We ran r2SCAN on Sn at the Σ3 (111)[1-10] symmetric tilt grain boundary (coherent twin) in fcc Rh (substituting for Rh, 1.33 solute atoms per nm²) (remark: the solute's site lies off the boundary plane) and found that its shortest Sn-Rh distance is 2.72 Å, its Bader charge of the Sn solute is 0.92 e and its expansion normal to the boundary, relative to the clean one is 0.04 Å.